| Crystal | Symmetry | System | Functional | Magnetic moment of V (on the site nearest the fault plane) [μB] | Magnetic moment of V (far from the fault) [μB] |
|---|---|---|---|---|---|
| cubic Cu | Fm-3m | vanadium on the copper sublattice at the γ_us configuration for (110) slip by 1/2[1-10] | r²SCAN | 2.12 | 2.00 |
| cubic Nb | Im-3m | V replacing Nb at the coherent twin interface with (112) twin plane, after sliding sideways from the ideal structure | r²SCAN | 1.39 | 1.53 |
| cubic Ag | Fm-3m | V substituting for Ag at an intrinsic stacking fault (ISF) on (111) | r²SCAN | 2.91 | 2.89 |